Calculated properties

* ZnMn2SiS5 [C2]: r²SCAN+rVV10 mean atomic volume 20.9 Å³ per atom
* MnFeO3 [C2/m]: r²SCAN+U mean atomic volume 11.3 Å³ per atom
* YMgPd [No. 189]: r²SCAN mean atomic volume 21.7 Å³ per atom
* SrZnSb3 [P21/m], no spin: r²SCAN mean atomic volume 31.1 Å³ per atom